Computed values

compound, symmetry, case, method, remark, result
corundum (Al2O3), -, "point defect Li(Al), net spin 0 μB at charge 0 and 1 μB at charge -1", DD-r2SCAN, -, configuration coordinate displacement ΔQ for the 0/-1 transition 4.90 amu^½ Å; peak atomic displacement for the 0/-1 charge-state pair 0.84 Å
wurtzite ZnO, "P63mc, #186", "(In(Zn) + H(i)) complex, net spin 1 μB at charge +1 and 0 μB at charge 0, in a metastable form at charge 0", HISS, one charge is never the lowest (negative U); the pair isn't bound at some charges, configuration coordinate displacement ΔQ for the +1/0 transition 2.54 amu^½ Å; peak atomic displacement for the +1/0 charge-state pair 0.29 Å
wurtzite GaN, P63mc, "Li on Ga's site next to Zn on Ga's site, net spin 1 μB at charge 0 and 2 μB at charge -1, in a metastable form at charge 0", HSE, may be a broken-symmetry spin state, configuration coordinate displacement ΔQ for the 0/-1 transition 1.79 amu^½ Å; peak atomic displacement for the 0/-1 charge-state pair 0.22 Å
m-HfO2, -, "(C(O) + Sn(Hf)) complex, on the O site with 3 Hf neighbours at a mean 2.08 Å, net spin 1 μB at charge +3 and 0 μB at charge +2", r²SCAN, it has rearranged away from the named sites; one charge is never the lowest (negative U), configuration coordinate displacement ΔQ for the +3/+2 transition 2.49 amu^½ Å; peak atomic displacement for the +3/+2 charge-state pair 0.26 Å
tetragonal ZrSiO4, "I41/amd, #141", "point defect N(O), net spin 0 μB at charge +1 and 1 μB at charge 0", DD-r2SCAN, one charge is never the lowest (negative U); the same atoms are lower as another defect, configuration coordinate displacement ΔQ for the +1/0 transition 5.50 amu^½ Å; peak atomic displacement for the +1/0 charge-state pair 0.89 Å
fluorite CaF2, -, "point defect Na(Ca), net spin 1 μB at charge 0 and 0 μB at charge -1", HSE, -, configuration coordinate displacement ΔQ for the 0/-1 transition 4.24 amu^½ Å; peak atomic displacement for the 0/-1 charge-state pair 0.45 Å
wurtzite AlN, -, "(Hf(Al) + V(N)) complex, net spin 2 μB at charge 0 and 1 μB at charge -1", r²SCAN, -, configuration coordinate displacement ΔQ for the 0/-1 transition 1.25 amu^½ Å; peak atomic displacement for the 0/-1 charge-state pair 0.10 Å
O vacancy near the interface of SiO2 on strain-relaxed Si0.25Ge0.75(001), -, "3.1 Å into the amorphous SiO2 from interface 1, at a site bonded to 2 Si", HSE, one site in one model; one charge is only metastable; not converged with the cell's size; this method missed its lab check; includes rebonding, configuration coordinate displacement ΔQ for the +2/0 transition 13.4 amu^½ Å
C, Fd-3m, "Au on C's site, net spin 2 μB at charge -1 and 1 μB at charge -2", HSE, -, configuration coordinate displacement ΔQ for the -1/-2 transition 1.22 amu^½ Å; peak atomic displacement for the -1/-2 charge-state pair 0.08 Å
hexagonal BN, -, "point defect Si(B), net spin 0 μB at charge +1 and 1 μB at charge 0", r²SCAN, -, configuration coordinate displacement ΔQ for the +1/0 transition 5.65 amu^½ Å; peak atomic displacement for the +1/0 charge-state pair 0.84 Å
β-Ga2O3, "C2/m, #12", "point defect Br(O), on the O site with 3 Ga neighbours at a mean 1.91 Å, net spin 1 μB at charge +2 and 0 μB at charge +1", DD-r2SCAN, one charge is never the lowest (negative U), configuration coordinate displacement ΔQ for the +2/+1 transition 3.18 amu^½ Å; peak atomic displacement for the +2/+1 charge-state pair 0.21 Å
N_O point defect close to the interface of amorphous Al2O3 on amorphous InGaZn4O7, -, "6.4 Å into the amorphous InGaZn4O7 from interface 1, at a site bonded to 1 Ga + 1 In + 2 Zn", HSE, one site in one model; a metastable level; includes a wider rearrangement of the stack; not converged with the cell's size; this method missed its lab check; includes rebonding, configuration coordinate displacement ΔQ for the +4/+3 transition 19.0 amu^½ Å
zinc-blende GaP, "F-43m, #216", "point defect Ir(Ga), net spin 1 μB at charge +1 and 0 μB at charge 0", DD-r2SCAN, the spin is unsure, configuration coordinate displacement ΔQ for the +1/0 transition 3.86 amu^½ Å; peak atomic displacement for the +1/0 charge-state pair 0.17 Å
anatase TiO2, "I41/amd, #141", "point defect N(O), net spin 1 μB at charge +2 and 0 μB at charge +1, in a metastable form at charge +2", r²SCAN, one charge is never the lowest (negative U), configuration coordinate displacement ΔQ for the +2/+1 transition 2.60 amu^½ Å; peak atomic displacement for the +2/+1 charge-state pair 0.22 Å
Cu2O, Pn-3m, "Zn on Cu's site, net spin 0 μB at charge +1 and 1 μB at charge 0", HISS, -, configuration coordinate displacement ΔQ for the +1/0 transition 5.65 amu^½ Å; peak atomic displacement for the +1/0 charge-state pair 0.51 Å
alpha-quartz SiO2, "P3221, #154", "point defect Tc(Si), net spin 2 μB at charge +1 and 1 μB at charge 0", DD-r2SCAN, the spin is unsure, configuration coordinate displacement ΔQ for the +1/0 transition 2.73 amu^½ Å; peak atomic displacement for the +1/0 charge-state pair 0.31 Å
4H-SiC, P63mc, "Cl on C's site next to interstitial F, on the hexagonal site of C, net spin 1 μB at charge +1 and 0 μB at charge 0", HISS, -, configuration coordinate displacement ΔQ for the +1/0 transition 0.98 amu^½ Å; peak atomic displacement for the +1/0 charge-state pair 0.12 Å
near-interface In vacancy in Al2O3/In0.5Ga0.5As(110), -, "7.0 Å into the In0.5Ga0.5As from interface 2, the lower (110) face of In0.5Ga0.5As against Al2O3, at a site bonded to 4 As", HSE, one site in one model; one charge is only metastable; the defect moves or rebonds away from this site; this method missed its lab check; includes rebonding, configuration coordinate displacement ΔQ for the +1/0 transition 28.2 amu^½ Å
a Ga vacancy near the interface of pseudomorphic Al0.25Ga0.75N on GaN(0001), -, "1.0 Å into the GaN from interface 1, the Ga face, (0001), of GaN against Al0.25Ga0.75N, at a site bonded to 4 N", HSE, one site in one model; the defect moves or rebonds away from this site; this method missed its lab check; includes rebonding, configuration coordinate displacement ΔQ for the +3/0 transition 11.7 amu^½ Å
diamond cubic Si, -, "(B(Si) + Cr(i)) complex, net spin 4 μB at charge +1 and 5 μB at charge 0", r²SCAN, one charge would lose its carrier to a band, configuration coordinate displacement ΔQ for the +1/0 transition 0.58 amu^½ Å; peak atomic displacement for the +1/0 charge-state pair 0.03 Å